Task: estimate the r²SCAN result for CoIrPt (space group I4mm).
Answer: real part of the dielectric function at 633 nm -21 and ε″(633 nm) 32